calcium zinc germanide (Ca₂ZnGe) in P2₁/m was studied in DFT (r2SCAN), where its ε1 at 633 nm equals -1.8 and its absorptive part ε2 of the complex permittivity for 633 nm light equals 21.